Computed values

BaCdSb2 (I4/mmm), 121Sb Mössbauer spectrum by r2SCAN+rVV10 → site-averaged isomer shift δIS (rel. to InSb) -0.58 mm/s